DFT results

beta-BiNbO4, Hf-on-Nb substitution (site 2 of 2), substituted fraction x = 1/4 / GGA-PBEsol (remark: doubtful: the moment doesn't fit the electron count, so bands are partly filled on this k-mesh) / net spin moment of the cell 0.833 μB / largest spin moment on one atom 0.129 μB
SrCa2PdAl3Ge2 (Amm2) / MACE-MPA-0 (machine-learned potential) / transverse speed of sound in a polycrystal 2.839 km/s / elastic Debye temperature 335.9 K
Sr4Sb3 (I-43d), neutral Sb vacancy, 28-atom cell, Sr-rich / LAK (remark: doubtful: it includes the strain energy of another functional's geometry) / formation energy -2.06 eV
rhombohedral Al4C3, Bi-on-Al substitution (site 1 of 2), substituted fraction x = 1/28 / r²SCAN / lattice constant a 3.379 Å / lattice constant c 25.01 Å / mean distance from the doped site to its 4 nearest neighbours 2.308 Å / change in volume per atom 3.038 %
UNi4Zn (F-43m) / r²SCAN+SOC / density of states within about 0.4 eV of the Fermi level 1.204 states/eV per atom
K2UO4 (I4/mmm), neutral O vacancy (2-fold site), 35-atom cell / GGA-PBEsol / net spin moment of the cell 2 μB / largest spin moment on one atom 0.654 μB
La8Co3Pd (R-3m) / r²SCAN / density of states within about 0.4 eV of the Fermi level 0.909 states/eV per atom
Mg6La2Si3 (P31m), neutral vacancy on the Mg sublattice (7-fold site), 66-atom simulation cell, with respect to the elemental phases / HSE06 (remark: doubtful: it includes the strain energy of another functional's geometry) / formation energy 1.63 eV
BaRuIrGe2 (I-4m2), (100) face, film 4.3 angstroms in thickness / HISS / work function 4.15 eV
CaLaNiCu (Amm2) / MS0 (remark: doubtful: it includes the strain energy of another functional's geometry) / formation energy -0.14 eV per atom
K2CuBr3 (Pnma), neutral vacancy on the K sublattice (7-fold site), 48-atom simulation cell, with respect to the elemental phases / HSE06 (remark: doubtful: it includes the strain energy of another functional's geometry) / formation energy 4.15 eV
TiNiCu4Al2 (Pmmm), neutral Ni on the Al site (next to 2 Al, 8 Cu and 2 Ti), supercell of 32 atoms / optB86b-vdW / density of states within about 0.4 eV of the Fermi level 0.636 states/eV per atom
Ti2MoGe2 (P4/mbm), (100) face, film 13.2 angstroms in thickness / HSE06 (remark: doubtful: it includes the strain energy of another functional's geometry) / surface energy 2.48 J/m²
LaPt4Ni (P6/mmm) / HSE06 / volume 17.6 Å³ per atom
Ag2Cu2Al3 (R3m), neutral vacancy on the Ag sublattice (next to 9 Ag and 3 Cu), 28-atom simulation cell, with respect to the elemental phases / HSE06 (remark: doubtful: it includes the strain energy of another functional's geometry) / formation energy 0.79 eV
W2IrRh, (110) film, about 8 Å thick, with Co for the outermost Rh / r²SCAN (remark: doubtful: the cell isn't fully relaxed) / net magnetic moment 0.16 μB per atom
Ru5AuGa6 (Immm), neutral vacancy on the Ru sublattice (site 1 of 3), supercell of 24 atoms / r²SCAN / mean outward shift of the defect site's first shell of neighbours -0.038 Å / largest shift of a host atom 0.088 Å
Co2NiGa3 (P4/mmm), (110) surface, 5.9 Å film / HSE06 / density of states within about 0.2 eV of the Fermi level 0.342 states/eV per atom
PdCuAl2 (Fm-3m), (110) face, film 8.5 angstroms in thickness / GGA-PBEsol / calculated band gap 0.00 eV
Zr3Mn2Au (P4/mmm), (110) face, film 4.5 angstroms in thickness / r²SCAN / surface energy 1.76 J/m²
Cu2SnBr6, neutral Cu on the Sn site in a sheet, supercell of 36 atoms / GAM / net spin moment of the cell 1 μB / largest spin moment on one atom 0.342 μB
MgCuSnS4 (Imma), Sb-on-Mg substitution, substituted fraction x = 1/4 / GGA-PBEsol / density of states within about 0.4 eV of the Fermi level 0.404 states/eV per atom
Fe2W (P63/mmc), Hf substituting for W, 25% Hf / GGA-PBEsol (remark: doubtful) / net spin moment of the cell 3.062 μB / largest spin moment on one atom 0.954 μB
Hf3Si2 (P4/mbm), Nb-on-Si substitution, substituted fraction x = 1/12 / OFR2 / density of states within about 0.4 eV of the Fermi level 0.642 states/eV per atom
HfNiGe (P63mc), (10-10) face, film 7.0 angstroms in thickness / r²SCAN / calculated band gap 0.00 eV
IrNiSi (F-43m), (110) surface, 7.7 Å film / r²SCAN+rVV10 / work function 5.12 eV
In4Al3P3As4 (P1), neutral As-on-In antisite (site 2 of 4), 42-atom cell, from the pure elements / PET-OMat-S (machine-learned potential) / formation energy 1.28 eV
Ba3Zn4Si4 (Immm), neutral vacancy on the Zn sublattice (3-fold site), supercell of 33 atoms / AM05 / density of states within about 0.4 eV of the Fermi level 0.369 states/eV per atom
Sc4Ge3 (I-43d), In-on-Ge substitution, substituted fraction x = 1/12 / r²SCAN (remark: doubtful: the average over energy may be far from the value at the Fermi level itself, and can even change the other way) / density of states within about 0.4 eV of the Fermi level 0.358 states/eV per atom
Ti5As3 (P63/mcm), neutral vacancy on the As sublattice, supercell of 32 atoms / r²SCAN / density of states within about 0.4 eV of the Fermi level 0.812 states/eV per atom
CaNi4Si6 (I-42m), Sb-on-Si substitution (8-fold site), substituted fraction x = 1/18 / r²SCAN+SOC (remark: doubtful: it includes the strain energy of another functional's geometry) / substitution energy 0.94 eV
Mg2Pd2Ga3 (C2/m), (001) face, film 18.6 angstroms in thickness / MS-PBEl (remark: doubtful: it includes the strain energy of another functional's geometry) / surface energy 1.28 J/m²